First-principles data

crystal, space group, case, theory, remark, total magnetic moment per atom [μB/atom]
MnMgO3, Cmcm, -, GGA-PBEsol, not the ground state, 0.6
VTa2HfO8, C222, -, MS2, -, 0.2
Fe2TiSr3O9, P4/mmm, -0.8% uniaxial strain along [110], r2SCAN meta-GGA, -, 0.5
Cu3TeF8, C222, -, MS1, -, 0.1
Fe2NiB, I-4, +4.5% uniaxial strain along [100], HSE06 hybrid DFT, "doubtful: the cells may differ in a second way, such as a distortion that only some of them made, so their differences needn't come from the stated change", 1.5
MnFe4Pt15, P4/mmm, -, GGA-PBEsol, -, 1.1
Al3Co4Ni2, P-3m1, on the lattice of Ti2Co4Al3, HSEsol, -, 0.8
LaY2Co4Ga2, C2/m, +0.75% uniaxial strain along [001], GAM, -, 0.5
VHf3Se8, R-3m, -, r2SCAN+D3(BJ), doubtful, 0.1
Al2Pu, Fd-3m, -, r2SCAN meta-GGA, not the ground state, 1.9
VPbS3, Cmc21, -, WC, -, 0.2
Np3Se4, I-43d, +2.4% uniaxial strain along [001], GGA-PBEsol, -, 1.9
C10H10FeN4O10, P-1, at 4.5 GPa, rVV10, -, 0.1
RbLi6VO6, R-3m, -, PBE+U, -, 0.0
Dy2Si2O7 (dysprosium disilicate), C2/m, -, MS1, -, 0.9
TaFeLaBaO6, I-4, -0.8% uniaxial strain along [100], HSE06 hybrid DFT, -, 0.4